Simulation summary

MgAgPdZn in F-43m by DFT-PBEsol → V/N 15.3 Å³/atom
ZrAgZn2 in No. 225 by optB88-vdW → V/N 16.7 Å³/atom
ordered MgSe0.5Te0.5 in No. 166 by DFT (r2SCAN) → calculated direct gap E_g,dir 1.923 eV
TaRh2Cu in No. 225 by r²SCAN+D3(BJ) → V/N 14.0 Å³/atom
Al2S3 in No. 9 by hybrid DFT (HSE06) → enthalpy of formation -1.20 eV/atom; vs experiment: Al2S3 (P61): formation enthalpy -172.9 kcal/mol, or -1.5 eV/atom (298 K, combustion microbomb calorimetry)
SrPdAu4 in No. 216 by DFT-PBEsol → compression modulus 119 GPa
Pt3MoSe2Te6 in No. 156 by r²SCAN+rVV10 → lowest optical phonon frequency at Γ (imaginary shown as negative) 14.63 1/cm
HgGaAlS3Se in No. 1, (010) plane strained biaxially by -3%, remaining dimensions unchanged by DFT (r2SCAN) → lowest optical phonon frequency at Γ (imaginary shown as negative) 53.26 1/cm, orientationally averaged electronic relative permittivity ε_r,∞ 6.194, directionally averaged long-wavelength refractive index 2.489
ReNbB2 in No. 38 by DFT-PBEsol → V/N 10.4 Å³/atom
AuSn2 in No. 140 by PET-OMAD-S (machine-learned potential) → lowest optical phonon frequency at Γ (imaginary shown as negative) 23.42 1/cm
PdPtF6 in R-3 by PET-MAD-S 1.6 (machine-learned potential) (remark: without LO-TO splitting) → maximum zone-center phonon frequency (no LO-TO splitting) 534 1/cm
HfSiS4 in I41/amd by DFT-PBEsol → enthalpy of formation -1.06 eV/atom